First-principles data

When Ti6BiN in R-3m is calculated with r²SCAN, the d_NN(Ti–N) is 2.05 Å and the d_NN(Ti–Bi) is 2.88 Å.

We ran r2SCAN+rVV10 on Tl2AgU2Se6 in C2/m and found that its d_NN(U–Se) is 2.78 Å, its d_NN(Ag–Se) is 2.89 Å and its d_NN(Tl–Se) is 3.23 Å.